* the gas-phase dissociative ionization e⁻ + TaF2(OH) → TaF2⁺ + OH + 2 e⁻: CCSD(T)//ωB97X-D3(BJ) (remark: not checked against measurements) reaction threshold energy from thermochemistry at 0 K 13.71 eV